Calculated properties

MgZn3Se4 (P-43m), Re on Zn's site, an ordered alloy by r²SCAN with HSE06 band edges (remark: spin-orbit coupling matters here, and is left out; less sure for a partly filled d or f shell; a charge may not be stable; an unsure finite-size correction; the host's gap may be too narrow) -> transition level above valence band (+3/+2) 0.21 eV, transition level below conduction band (+3/+2) 2.43 eV
zinc blende ZnSe, Au(Zn), in its lowest form at each charge by HSE06 hybrid DFT (remark: not checked against measurements) -> transition level above valence band (0/-1) 0.71 eV, pressure coefficient of the transition level's height above the valence band (0/-1) 2 meV/GPa, pressure coefficient of the transition level's depth below the conduction band (0/-1) 70 meV/GPa; vs expt.: ZnSe (F-43m): defect level above the valence band = 550 meV (for Au, acceptor)
ordered In0.5Al0.5P (P-4m2), Pb(In) by HSE06 hybrid DFT (remark: spin-orbit coupling matters here, and is left out; this method missed its lab check) -> transition level above valence band (+1/0) 1.51 eV, transition level below conduction band (+1/0) 0.76 eV, transition level above valence band (0/-1) 1.85 eV, transition level below conduction band (0/-1) 0.42 eV
diamond-cubic Ge (Fd-3m), Bi on Ge's site next to Bi on Ge's site, in its lowest form at each charge by r2SCAN meta-GGA (remark: the pair may not be bound) -> transition level above valence band (+2/0) 0.25 eV, pressure coefficient of the transition level's height above the valence band (+2/0) -12 meV/GPa, pressure coefficient of the transition level's depth below the conduction band (+2/0) 58 meV/GPa
interstitial Ru in amorphous GeSe, mean over cells' lowest sites by PBEsol on r²SCAN geometries (remark: not checked against measurements; a learned potential made the glass; a charge between them is left out, as it didn't stay on the guest) -> transition level above valence band (+2/0) 0.14 eV
rhombohedral BaTiO3, Co(Ba) by HSE06 hybrid DFT (remark: less sure for a partly filled d or f shell; the host's gap is unsure; this method missed its lab check) -> transition level above valence band (0/-1) 3.86 eV, transition level below conduction band (0/-1) 0.30 eV
monoclinic HfO2 (P21/c), Ca on Hf's site next to Nb on Hf's site, in its lowest form at each charge by r2SCAN meta-GGA (remark: the pair may not be bound; not checked against measurements) -> transition level above valence band (-2/-3) 4.27 eV, pressure coefficient of the transition level's height above the valence band (-2/-3) 34 meV/GPa, pressure coefficient of the transition level's depth below the conduction band (-2/-3) -29 meV/GPa
HfZrO4 (P21), interstitial Pd, an ordered alloy by G0W0@r²SCAN + r²SCAN relaxation energies (remark: a lower state may be missing; less sure for a partly filled d or f shell; a charge may not be stable; the host's gap may be too narrow; not converged with the cell's size; not checked against measurements) -> transition level above valence band (+3/+2) 1.11 eV, transition level above valence band (-2/-3) 5.22 eV, transition level above valence band (-3/-4) 5.30 eV
ordered GeSe0.25S0.75 (P-1), Ru(Ge), an ordered alloy, on the 2i site with 3 S neighbours at a mean 2.44 Å by HSE06 hybrid DFT (remark: less sure for a partly filled d or f shell; a charge may not be stable) -> transition level above valence band (0/-1) 1.17 eV, transition level below conduction band (0/-1) 0.47 eV, transition level above valence band (-1/-2) 1.31 eV, transition level below conduction band (-1/-2) 0.33 eV
wurtzite ZnO (P6_3mc), P(O), net spin 1 μB at charge +6 and 0 μB at charge +5 by HISS (remark: it has rearranged away from the named sites; the same atoms are lower as another defect; an unsure charge correction; this method missed its lab check) -> transition level above valence band (+6/+5) 0.66 eV, transition level below conduction band (+6/+5) 2.80 eV
rhombohedral YOF (R-3m), As(O) by G0W0@r²SCAN + r²SCAN relaxation energies (remark: an unsure finite-size correction; the host's gap may be too narrow; not converged with the cell's size; not checked against measurements) -> transition level above valence band (+5/+3) 2.91 eV
substitutional Co on the Zr site in freestanding 1T-ZrS2 monolayer by HSE06 hybrid DFT (remark: a charge is only barely stable; such values missed their lab check) -> transition level above valence band (0/-1) 1.03 eV, transition level below conduction band (0/-1) 1.02 eV, transition level relative to the vacuum level (0/-1) -6.08 eV, transition level above valence band (-1/-2) 1.18 eV, transition level below conduction band (-1/-2) 0.88 eV, transition level relative to the vacuum level (-1/-2) -5.93 eV
ordered Mg0.125Zn0.875Se (F-43m), Au(Zn), an ordered alloy, on the 4b site with 4 Se neighbours at a mean 2.47 Å by HSE06 hybrid DFT (remark: spin-orbit coupling matters here, and is left out; a charge may not be stable; less sure for a partly filled d or f shell; the host's gap may be too narrow) -> transition level above valence band (+1/0) 0.14 eV, transition level below conduction band (+1/0) 2.35 eV, transition level above valence band (0/-1) 0.87 eV, transition level below conduction band (0/-1) 1.62 eV
alpha-Ga2O3 (R-3c), interstitial Mn by r²SCAN with HSE06 band edges (remark: a lower state may be missing; less sure for a partly filled d or f shell; an unsure finite-size correction; the host's gap may be too narrow) -> transition level above valence band (+4/+3) 2.00 eV, transition level below conduction band (+4/+3) 2.64 eV, transition level above valence band (+3/+2) 2.96 eV, transition level below conduction band (+3/+2) 1.67 eV
zircon-type HfSiO4, Sn(Hf), net spin 1 μB at charge -1 and 0 μB at charge -2 by DD-r²SCAN (remark: one charge is never the lowest (negative U)) -> transition level above valence band (-1/-2) 5.92 eV, transition level below conduction band (-1/-2) 2.67 eV
tetragonal SrTiO3 (I4/mcm), Ru(Ti), net spin 2 μB at charge +2 and 3 μB at charge +1 by HISS (remark: depends on the cell's size; the host itself traps this carrier about as well; may include a distortion of the host itself; this method missed its lab check) -> transition level above valence band (+2/+1) 0.43 eV, transition level below conduction band (+2/+1) 3.63 eV